Cu8B24S13 in P1, no. 1
functional: r2SCANh
computed energy band gap: 1.9 eV

TlH2PO4 in P1, no. 1
functional: hybrid DFT (HSE06)
computed energy band gap: 5.3 eV

BaLa2O4 in Cmcm, no. 63
functional: DFT (r2SCAN)
computed energy band gap: 3.1 eV

KAgF2 in Fd-3m, no. 227
functional: hybrid DFT (HSE06)
computed energy band gap: 3.7 eV